[HSE06] monoclinic hafnium(IV) oxide, Li_Hf defect, net spin 1 μB at charge 0 and 0 μB at charge -1: (-1/0) charge transition level above the VBM = 1.50 eV, (-1/0) charge transition level below the CBM = 4.22 eV